non-crystalline Sn0.54Hf0.26Si0.12W0.08O2.08; r²SCAN with HSE06's shift (remark: a learned potential made the glass); theoretical Tauc gap 3.62 eV; refractive index at 633 nm 1.989
amorphous Zr84Si11Sr5 oxide; r²SCAN+rVV10 (remark: a learned potential made the glass); density 5.053 g/cm³; Young's modulus 120 GPa; mean coordination of the cations 6.23; mean bond length 2.128 Å; formation energy -3.56 eV/atom
non-crystalline Al0.86La0.14O1.5; r²SCAN+rVV10 (remark: a learned potential made the glass); density 3.750 g/cm³; Young's modulus 134 GPa; mean coordination of the cations 4.83; mean bond length 1.944 Å; formation energy -3.31 eV/atom
a-Zr0.78Ni0.22; r²SCAN (remark: a learned potential made the glass); density 6.887 g/cm³; mean coordination 12.4; mean bond length 3.069 Å; formation energy -0.0878 eV/atom